Computed values

HSE06 with spin-orbit coupling gives Ag2Bi4WO10 (Pc) a Rashba contribution to the spin texture at the conduction band edge (HSE06) of 37 %, a single-axis share of the spin texture at the conduction band minimum in HSE06 of 98 %, an overall single-axis fraction of the CBM spin texture (HSE06) of 97 %, a valley splitting at the valence band maximum (HSE06) of 0.000 meV and an Eg^dir − Eg (HSE06+SOC) of 0.00 eV.